DFT results

amorphous SiO2 surface bearing 4.1 OH groups per nm², reaction O-H* + Hf(MeCp)2Me2 → O-Hf(MeCp)2Me* + CH4 (Hf(MeCp)2Me2 = dimethylbis(methylcyclopentadienyl)hafnium) at a full inhibitor layer of (dimethylamino)trimethylsilane (bound by SiMe3(NMe2) + H* → SiC3H9* + C2H7N; 2.8 per nm²), less one molecule per cell,, 1.45 nm² cell by r2SCAN+rVV10 (remark: one patch of a glass that a learned potential made; the slab has a lower form) => Bader charge on the reacting O atom in the transition state -1.50 e, Bader charge on the reacting H atom in the transition state 0.48 e, Bader charge on the reacting Hf atom in the transition state 2.19 e, Bader charge on the reacting C atom in the transition state -0.47 e
hydroxylated monoclinic ZrO2(-111) with 4.5 bridging OH/nm², reaction O-H* + O-Zr(C5H5)(NMe2)2* → (O)2Zr(C5H5)(NMe2)* + HNMe2 (later ligand exchange; following O-H* + ZrCp(NMe2)3 → O-Zr(C5H5)(NMe2)2* + HNMe2; the grafted Zr is bonded to two O of the surface), 1.33 nm² cell by r2SCAN+rVV10 => Bader charge on the reacting O atom in the transition state -1.31 e, Bader charge on the reacting H atom in the transition state 0.56 e, Bader charge on the reacting N atom in the transition state -1.21 e
amorphous HfO2 with 6.7 OH per nm², reaction [C2H3O2]* + HfCp2Cl2 → Cl* + [C2H3O2]Hf(C5H5)2Cl* (HfCp2Cl2 = dichlorobis(cyclopentadienyl)hafnium) at a full inhibitor layer of acetic acid (bound by AcOH + OH* → C2H3O2* + H2O; 6.7 per nm²), less one molecule per cell,, 1.19 nm² cell by r2SCAN+rVV10 (remark: an unconfirmed saddle; one patch of a glass that a learned potential made) => Bader charge on the reacting O atom in the transition state -1.31 e, Bader charge on the reacting Cl atom in the transition state -0.72 e
amorphous Si3N4 with 4.3 NH2 and 4.3 NH per 100 Å² of surface, reaction [C5H7O2]* + Mo(CO)6 → [C5H7O2]Mo(CO)5* + CO at a full inhibitor layer of acetylacetone (enol) (bound by Hacac + NH2* → C5H7O2* + NH3; 3.4 per nm²), less one molecule per cell,, 1.16 nm² cell by r2SCAN+rVV10 (remark: an unconfirmed saddle; one patch of a glass that a learned potential made; the slab has a lower form) => Bader charge on the reacting O atom in the transition state -1.21 e, Bader charge on the reacting Mo atom in the transition state 1.50 e, Bader charge on the reacting C atom in the transition state 1.12 e